DFT results

dissociation of adsorbed MoCl5 into MoCl4* and Cl* on Si-terminated MoSi2(112) (tetragonal phase) bearing 3.2 N(CH3)2 per nm², supercell area of 1.24 nm² by rev-vdW-DF2 => stretched Mo-Cl bond length in the TS geometry (bond breaking) 3.15 Å, ν_imag of the transition state (magnitude, slab frozen) 47 cm⁻¹, q_ads(TS), net Bader charge -1.38 e, zero-point energy contribution to the forward activation barrier -0.01 eV